Calculated properties

formula	symmetry	theory	result
Pd6BiSe	R-3m	r2SCAN meta-GGA	CIE 1976 lightness 78; a* coordinate in CIELAB color space 0.00; yellowness (b*) 3; chroma C* 3
Hg<sub>2</sub>SnBr<sub>2</sub>	R-3m	r2SCAN+rVV10	electron DOS mass m<sub>de</sub> 0.29 m_0; 300 K effective density of conduction-band states N<sub>C</sub> 3.9e+18 cm^-3; energy separation between the two lowest conduction bands 1.48 eV; valence-band hole effective mass 0.42 m_0; DOS effective mass m*<sub>DOS</sub> (holes) 0.53 m_0; effective density of states for holes at T = 300 K 9.5e+18 cm^-3
SnTe<sub>2</sub>Se<sub>6</sub>	C2/m	r2SCAN+rVV10	hydrostatic pressure coefficient of the energy gap -61.8 meV/GPa; calculated dE_g/d ln V 1.59 eV; calculated rate of change of the minimum vertical gap with the natural logarithm of volume 1.22 eV; bulk modulus of elasticity 25.7 GPa
CaY<sub>2</sub>In<sub>3</sub>	P4/mmm	r2SCAN meta-GGA	imaginary part of the interband dielectric function at 0.5 eV 15; imaginary part of the interband dielectric function at 0.75 eV 22; imaginary part of the interband dielectric function at 1 eV 35; imaginary part of the interband dielectric function at 1.25 eV 31; imaginary part of the interband dielectric function at 1.5 eV 27; imaginary part of the interband dielectric function at 2 eV 27
AgVOF4	P21/c	r2SCAN meta-GGA	energy separation ΔE to the next valence band 0.00 eV
NbVAl2	P4/mmm	r2SCAN meta-GGA	logarithmic volume derivative of the magnetic moment 2.79; bulk modulus of elasticity 143 GPa
C<sub>15</sub>H<sub>14</sub>O<sub>3</sub>	Pc	HSE06 hybrid DFT	calculated band gap E<sub>g</sub> 3.03 eV
KEuP<sub>3</sub>O<sub>9</sub>	P-6c2	r2SCAN meta-GGA	number of electrons in occupied 3p states per K atom 6.0; occupied K 3p band center relative to the valence band maximum -15.98 eV; number of electrons in occupied 5d states per Eu atom 0.7; occupied Eu 5d band center relative to the valence band maximum -8.24 eV; number of electrons in occupied 4f states per Eu atom 7.0; occupied Eu 4f band center relative to the valence band maximum -0.07 eV